First-principles data

C_i at the asymmetric Σ27 GB of fcc Cu, (1 -4 1)/(-11 -4 5), θ = 35.4° (MLIP stability rank 22/65 (rank 1 most stable), solute coverage 1.23 atoms/nm²) was studied in r2SCAN (remark: not checked against measurements), where its E_seg relative to the most stable site in bulk Cu (negative if bound) equals -0.68 eV.